DFT results

RuAl₂ (space group No. 139), Cd_Ru, 1/16 substitution
functional: TM
remark: doubtful: it includes the strain energy of another functional's geometry
energy of substitution: 3.2 eV

Zr₃AlC₂ MAX phase (space group No. 194), Zn_Al, 1/6 substitution
functional: DFT-PBEsol
energy of substitution: 0.8 eV

Sr₃Ga₂As₄ (space group No. 15), Na_Sr (6-fold site), 1/12 substitution
functional: DFT-HSE06
remark: doubtful: it includes the strain energy of another functional's geometry
energy of substitution: 2.2 eV

KBa₂TlI₆ (space group No. 146), Cs_Ba (site 1 of 2), 1/8 substitution
functional: r2SCAN+D4
remark: doubtful: it includes the strain energy of another functional's geometry
energy of substitution: 3.2 eV

Si₈Ge₃Sn₅ (space group No. 1), B_Si (site 5 of 8), 1/16 substitution
functional: BEEF-vdW
remark: doubtful: it includes the strain energy of another functional's geometry
energy of substitution: 0.8 eV

wurtzite CdSe (space group P63mc), Si substituting for Se, 1 in 18
functional: r2SCAN+D3(BJ)
remark: doubtful: it includes the strain energy of another functional's geometry
energy of substitution: 4.4 eV

HgBa₂CuO₄ (space group No. 123), Au_Cu, 1/4 substitution
functional: r2SCAN+rVV10
remark: doubtful: it includes the strain energy of another functional's geometry
energy of substitution: 1.8 eV

MgHOF (space group No. 62), Se_O, 1/8 substitution
functional: DFT-PBEsol
energy of substitution: 5.1 eV

lacroixite (NaAlPO₄F), Si_P, 1/4 substitution
functional: r2SCAN+rVV10
energy of substitution: 1.5 eV

Ba₂Pd₄SnSb₃ (space group No. 21), Pt_Pd (site 2 of 3), 1/12 substitution
functional: DFT-r2SCAN
energy of substitution: 0.0 eV

Au₂GaSn₂ (space group No. 36), Cd_Ga, 1/6 substitution
functional: DFT-HSE06
energy of substitution: 0.4 eV

TiMo3Se7Te (space group P1), S substituting for Se (site 3 of 7), 1 in 14
functional: HSE06+D3(BJ)
energy of substitution: -0.4 eV

SC16 gallium arsenide, Se_As, 1/16 substitution
functional: DFT-r2SCAN
energy of substitution: 0.2 eV

ZrNiSi (space group No. 44), Hf_Zr (site 1 of 2), 1/8 substitution
functional: DFT-HSE06
remark: doubtful: it includes the strain energy of another functional's geometry
energy of substitution: 0.2 eV

Mg2YPd5 (space group I4/mmm), Pb substituting for Mg, 1 in 8
functional: DFT-r2SCAN
energy of substitution: 1.0 eV

LaPdGeN (space group No. 129), O_N, 1/8 substitution
functional: rMS-RPBEl
remark: doubtful: it includes the strain energy of another functional's geometry
energy of substitution: -2.3 eV

NbIrCu₄ (space group No. 216), Zn_Cu, 1/16 substitution
functional: DFT-HSE06
remark: doubtful: it includes the strain energy of another functional's geometry
energy of substitution: -0.2 eV

Ti₄CoSn (space group No. 124), In_Sn, 1/4 substitution
functional: DFT-HSE06
energy of substitution: 0.5 eV

InGa₄Al₃N₈ (space group No. 6), C_N (site 3 of 8), 1/16 substitution
functional: MS-PBEl
remark: doubtful: it includes the strain energy of another functional's geometry
energy of substitution: 3.6 eV

K3Ta2PbO9 (space group P-3m1), Rb substituting for K (site 1 of 2), 1 in 6
functional: DFT-r2SCAN
energy of substitution: 0.4 eV

LaYBi2 (space group R-3m), Ge substituting for Bi, 1 in 14
functional: DFT-r2SCAN
energy of substitution: 1.0 eV

CrPd₆Zn (space group No. 47), Au_Zn, 1/4 substitution
functional: SevenNet-0 (machine-learned potential)
energy of substitution: 1.2 eV

YPd₃Al₂ (space group No. 194), Co_Pd (4-fold site), 1/24 substitution
functional: SevenNet-l3i5 (machine-learned potential)
energy of substitution: 1.1 eV

hexagonal barium titanate, W_Ti (site 1 of 2), 1/6 substitution
functional: r2SCAN+D3(BJ)-ATM
energy of substitution: 3.9 eV

Ca2Pd3Si (space group R-3m), As substituting for Si, 1 in 4
functional: DFT-r2SCAN
energy of substitution: -0.2 eV

Sc₂IrCu (space group No. 225), W_Sc, 1/16 substitution
functional: r2SCAN+SOC
energy of substitution: 2.4 eV

Nb₃WSi₂C₆ (space group No. 156), Al_Si (site 1 of 2), 1/6 substitution
functional: r2SCAN+SOC
energy of substitution: -0.6 eV

Y₂Ge (space group No. 157), As_Ge (site 2 of 2), 1/9 substitution
functional: MS-PBEl
remark: doubtful: it includes the strain energy of another functional's geometry
energy of substitution: -0.9 eV

AgZnGaS₃ (space group No. 8), P_S (next to 1 Ag, 1 Ga and 2 Zn), 1/18 substitution
functional: DFT-HSE06
energy of substitution: 2.4 eV

HfNb₃WC₅ (space group No. 160), Hf-site vanadium, 1/4 substitution
functional: r2SCAN+D3(BJ)-ATM+SOC
remark: doubtful: it includes the strain energy of another functional's geometry
energy of substitution: 1.7 eV

Y₃RhGe₃ (space group No. 2), In_Ge (next to 1 Ge, 3 Rh and 5 Y), 1/12 substitution
functional: DFT-PBEsol
energy of substitution: 1.2 eV

SnF3 (space group Fm-3m), Pb substituting for Sn (site 2 of 2), 1 in 8
functional: DFT-PBEsol
energy of substitution: -0.4 eV